Computed values

CdSiP2 (Pna21), on the lattice of ZnSiP2 | GGA-PBEsol | lowest optical phonon at the zone centre (negative if imaginary): 37.56 cm⁻¹